Simulation summary

- triclinic hafnium zirconium oxide Hf$_3$ZrO (space group P1), C$_\text{O}$ (next to 5 Hf and 1 Zr), 1 out of 6: GAM (remark: doubtful: it includes the strain energy of another functional's geometry) substitution energy 3.64 eV
- orthorhombic intermetallic Rh$_4$Cu$_3$Ag$_2$ (space group Imm2): PBEsol volume 13.6 Å³/atom
- trigonal sodium strontium lanthanum bromide NaSrLaBr$_6$ (space group P3), neutral Va$_\text{Br}$ (next to 8 Br, 1 La, 1 Na and 2 Sr), periodic cell with 27 atoms: r2SCAN net spin moment of the cell 1 μB, largest spin moment on one atom 0.296 μB
- monoclinic barium scandium copper telluride BaScCuTe$_3$ (space group P2$_1$/m), (001) surface, 9.2 Å thick layer: r2SCAN+D3(BJ)-ATM+SOC (remark: doubtful: it includes the strain energy of another functional's geometry) surface energy 0.43 J/m2
- tetragonal intermetallic TiTaSn$_4$ (space group I4/mcm), Bi$_\text{Ta}$, 1 out of 4: PET-OMAD-S (machine-learned potential) substitution energy 1.01 eV
- trigonal intermetallic Ca$_3$Pt$_2$In$_3$ (space group P31m), Pd$_\text{Pt}$, 1 out of 6: PET-OMat-S (machine-learned potential) substitution energy 0.34 eV
- triclinic titanium tritelluride (TiTe$_3$) (space group P$\bar{1}$): SG4 calculated band gap 0.00 eV
- monoclinic In$_4$Al$_3$AsSb$_6$ (space group Cm), neutral Va$_\text{In}$ (site 2 of 4), 42-atom supercell, referenced to the pure elements: HSE06 (remark: doubtful: it includes the strain energy of another functional's geometry) formation energy 3.09 eV
- hexagonal intermetallic La$_3$Pd$_2$NiSn$_3$ (space group P$\bar{6}$2m), (10$\bar{1}$0) surface, 6.6 Å thick layer: HSE06 density of states within about 0.2 eV of the Fermi level 0.596 states/eV per atom
- Au2In3 (space group P63/mmc), (0001) surface, 19.9 Å film: vdW-DF (remark: doubtful: it includes the strain energy of another functional's geometry) surface energy 0.58 J/m2
- rhombohedral BiFeO3 (space group R3c), Li substituting for Bi, 1 in 8: mBEEF net spin moment of the cell 2 μB, largest spin moment on one atom 3.969 μB
- orthorhombic scandium palladium phosphide ScPdP (space group Pnma), (001) surface, 14.9 Å thick layer: HISS (remark: doubtful: it includes the strain energy of another functional's geometry) surface energy 1.94 J/m2